r²SCAN+rVV10 run on K2Ag2CaCl6 [C2/m] finished: distance to the next valence band = 0.06 eV
r2SCAN run on Sc1 Ti5 [No. 15] finished: mean Bader charge (Sc) = 1.01 e, mean Bader charge (Ti) = -0.20 e
r²SCAN+rVV10 run on At1 In1 Te1 [No. 14] finished: band centre from the valence band top (filled shells, Te 5p) = -2.12 eV, electrons per atom (filled shells, At 6p) = 5.2, band centre from the valence band top (filled shells, At 6p) = -1.32 eV
r2SCAN run on Mg2GeS4 [I-42m] finished: formation energy = -1.11 eV per atom